First-principles data

We ran PBEsol, with HSE06's band energies on Zn2TeS (space group I-42d) and found that its electron weighted mobility μ_w (mobility × DOS mass^(3/2)) is 46 cm2/V·s and its electron mobility along [001] (tetragonal) or [0001] (trigonal or hexagonal) is 770 cm2/V·s. We ran PBEsol, with HSE06's band energies on Zn3MgTe4 (space group I-42m) and found that its electron weighted mobility μ_w (mobility × DOS mass^(3/2)) is 44 cm2/V·s and its electron mobility along [001] (tetragonal) or [0001] (trigonal or hexagonal) is 830 cm2/V·s. When Mg5CaP4 (space group P-3m1) is calculated with PBEsol, with HSE06's band energies, the electron weighted mobility μ_w (mobility × DOS mass^(3/2)) is 190 cm2/V·s, the p-type weighted mobility μ_p(m_d*/m_0)^(3/2) is 40 cm2/V·s, the ab-plane hole mobility μ_h for tetragonal, trigonal or hexagonal symmetry is 36 cm2/V·s, the electron mobility along [001] (tetragonal) or [0001] (trigonal or hexagonal) is 9 cm2/V·s and the ambipolar mobility μ_a is 74 cm2/V·s. We ran PBEsol, with HSE06's band energies on BaS3 (space group P-421m) and found that its electron weighted mobility μ_w (mobility × DOS mass^(3/2)) is 32 cm2/V·s and its mobility of electrons parallel to the crystallographic c axis is 9 cm2/V·s. When chalcopyrite SnMgAs2 (space group I-42d) is calculated with PBEsol, with HSE06's band energies, the electron weighted mobility μ_w (mobility × DOS mass^(3/2)) is 120 cm2/V·s and the mobility of electrons parallel to the crystallographic c axis is 4000 cm2/V·s. When tetragonal BaO2 (space group I4/mmm) is calculated with PBEsol, with HSE06's band energies, the electron weighted mobility μ_w (mobility × DOS mass^(3/2)) is 14 cm2/V·s and the electron mobility along [001] (tetragonal) or [0001] (trigonal or hexagonal) is 13 cm2/V·s. When BaCsBr3 (space group R3c) is calculated with PBEsol, with HSE06's band energies, the electron weighted mobility μ_w (mobility × DOS mass^(3/2)) is 6 cm2/V·s, the p-type weighted mobility μ_p(m_d*/m_0)^(3/2) is 4 cm2/V·s, the ab-plane hole mobility μ_h for tetragonal, trigonal or hexagonal symmetry is 0.0 cm2/V·s, the electron mobility along [001] (tetragonal) or [0001] (trigonal or hexagonal) is 21 cm2/V·s and the ambipolar mobility μ_a is 0.6 cm2/V·s. We ran PBEsol, with HSE06's band energies on WSe2 (space group R3m) and found that its electron weighted mobility μ_w (mobility × DOS mass^(3/2)) is 1200 cm2/V·s, its p-type weighted mobility μ_p(m_d*/m_0)^(3/2) is 230 cm2/V·s, its ab-plane hole mobility μ_h for tetragonal, trigonal or hexagonal symmetry is 500 cm2/V·s, its electron mobility along [001] (tetragonal) or [0001] (trigonal or hexagonal) is 1600 cm2/V·s and its ambipolar mobility μ_a is 634 cm2/V·s. When DyK3Sb2O6 (space group P-3m1) is calculated with PBEsol, with HSE06's band energies, the electron weighted mobility μ_w (mobility × DOS mass^(3/2)) is 25 cm2/V·s and the electron mobility along [001] (tetragonal) or [0001] (trigonal or hexagonal) is 17 cm2/V·s. We ran PBEsol, with HSE06's band energies on AgCs3Se2 (space group R-3c) and found that its electron weighted mobility μ_w (mobility × DOS mass^(3/2)) is 10 cm2/V·s and its electron mobility along [001] (tetragonal) or [0001] (trigonal or hexagonal) is 54 cm2/V·s.